Calculated properties

| Formula | Case | Functional | Remark | Activation energy from the adsorbed reactant [eV] | Reverse activation barrier from the separately adsorbed products [eV] | ΔE_TS relative to the clean surface (gas-phase reference for both) [eV] |
|---|---|---|---|---|---|---|
| reaction cyclo[C(CHCH3)CHCHCHCHCH]* → cyclo[C(CHCH2)CHCHCHCHCH]* + H* on Ru(0001) precovered with 2.0 CN per nm² | 1.02 nm² cell | rev-vdW-DF2 | this method missed its lab check on clean surfaces' barriers | 0.70 | 1.03 | -0.14 |